Formula  System  Theory  Remark  C_Q(¹⁷O) [MHz]
amorphous form of InGaZnO4  O atom (bonded to 2 In and 2 Zn; 3.19 Å from the defect) at an O vacancy (charge +2; the missing O was bonded to 1 In and 2 Ga; nearest metals Ga at 1.9 Å, Ga at 2.2 Å, In at 2.3 Å, Zn at 2.8 Å and Zn at 2.9 Å)  HSE06 on r2SCAN geometries  such values missed their lab check; a learned potential made the glass  2.50